r2SCAN meta-GGA run on TiRuIrPt in Pmmm, no. 47 finished: mean interband ε″ (800–2500 nm) = 32
r2SCAN meta-GGA run on Ti2Ta2NbC5 in R3m, no. 160 finished: mean interband ε″ (800–2500 nm) = 22
r2SCAN meta-GGA run on BaGa2Ge2 in P-3m1, no. 164 finished: mean interband ε″ (800–2500 nm) = 13
r2SCAN meta-GGA run on Pr2Rh3Si in R-3m, no. 166 finished: mean interband ε″ (800–2500 nm) = 36
r2SCAN meta-GGA run on SrMgAgSi2 in I-4m2, no. 119 finished: mean interband ε″ (800–2500 nm) = 7.2
r2SCAN meta-GGA run on TiTaAl in Pnma, no. 62 finished: mean interband ε″ (800–2500 nm) = 39
r2SCAN meta-GGA run on AgAu4In in C2/m, no. 12 finished: mean interband ε″ (800–2500 nm) = 28
r2SCAN meta-GGA run on BaAu3As in I4mm, no. 107 finished: mean interband ε″ (800–2500 nm) = 16
r2SCAN+rVV10 run on NiThI in C2/m, no. 12 finished: mean interband ε″ (800–2500 nm) = 12
r2SCAN meta-GGA run on TiIn2 in P4/mmm, no. 123 finished: mean interband ε″ (800–2500 nm) = 22
r2SCAN meta-GGA run on Ca2IrC in P4/mmm, no. 123 finished: mean interband ε″ (800–2500 nm) = 8.4
r2SCAN meta-GGA run on Fe2Co3Al in Cmmm finished: mean interband ε″ (800–2500 nm) = 17
r2SCAN meta-GGA run on Sc2AuAl2 in P4/mbm, no. 127 finished: mean interband ε″ (800–2500 nm) = 28
r2SCAN meta-GGA run on Y4ZnSe3 in I4/mmm, no. 139 finished: mean interband ε″ (800–2500 nm) = 21
r2SCAN meta-GGA run on TaNb2Ga2 in P4/mbm finished: mean interband ε″ (800–2500 nm) = 31
r2SCAN meta-GGA run on Sr2CaCu2 in P4/mbm finished: mean interband ε″ (800–2500 nm) = 40